Ag3VS4 (Pmn21, No. 31)
functional: r2SCAN+rVV10
lower of the donor d fraction at the top of the valence band and the acceptor d fraction at the bottom of the conduction band: 27 %

α-FeMoO4
functional: r2SCAN+U
lower of the donor d fraction at the top of the valence band and the acceptor d fraction at the bottom of the conduction band: 53 %